r²SCAN+rVV10 gives the O interstitial near the amorphous Al$_{2}$O$_{3}$/monolayer MoS$_{2}$ interface (charge-dependent bonding (+1: 2 Al + 1 O, -2: 3 Al), 5.5 Å within a-Al$_{2}$O$_{3}$ from interface 1) (remark: one site in one model; a metastable level in HSE06; the glass itself may hold the carrier; not converged with the cell's size; its depth differs with its charge; the same calculation in HSE06 missed its lab check) an energy separation from the monolayer MoS$_{2}$ VBM up to the (-1/-2) transition level of 0.58 eV.

HISS predicts that S substituting for O near the interface of amorphous HfO$_{2}$ on single-layer MoS$_{2}$ (z = 5.5 Å into a-HfO$_{2}$ (z = 0 at interface 2), bonding neighbors: 3 Hf) (remark: one site in one model; one charge is only metastable; not converged with the cell's size; its depth differs with its charge; the same calculation in HSE06 missed its lab check) has an energy separation from the monolayer MoS$_{2}$ VBM up to the (+2/+1) transition level of 2.60 eV.